According to HISS, Zr6CO5 [P4/mmm] has a calculated energy gap of 0.00 eV.
At the mBJ level, Al4P3As [Amm2] (constrained to the Ga4P3As lattice) shows a calculated energy gap of 2.09 eV.
At the B1WC level, Pb5SSe3Te [I4mm] (uniaxial strain ε = -2.25% along [001]) shows a calculated energy gap of 0.81 eV.
According to GAM, CsAlTe2 [C2/c] has a calculated energy gap of 1.92 eV.
At the LDA level, Cd4Al [Immm] shows a calculated energy gap of 0.00 eV.
According to LDA+U, HfVSi2O7 [C2] has a calculated energy gap of 1.95 eV.
At the HISS level, ScNiGe [P-62m] shows a calculated energy gap of 0.00 eV.
At the evGW0@r2SCAN level, CsPbBr3 [R-3c] (+3% equibiaxial strain in (0001), other strain components zero) shows a calculated energy gap of 3.46 eV.
According to r2SCAN, CaLaCu2As2 [P-3m1] has a calculated energy gap of 0.00 eV.
According to HSE12s, Zr2Ge [P4/nmm] has a calculated energy gap of 0.00 eV.
At the HSE06 level, Hf2TaNbC4 [Cmmm] shows a calculated energy gap of 0.00 eV.
According to LDA, Mg2ZnN2 [I4/mmm] has a calculated energy gap of 0.38 eV.
According to r2SCANh, NaGeP [P6_3mc] has a calculated energy gap of 1.28 eV.
According to DD-r2SCANH, Na2PtI4Br2 [P-1] has a calculated energy gap of 2.18 eV.
At the HSE06 level, K2Cu2SeS [C2/m] shows a calculated energy gap of 1.46 eV.
According to HSE06, TiRuAl2 [F-43m] (+2.4% equibiaxial strain in (001), other strain components zero) has a calculated energy gap of 0.76 eV.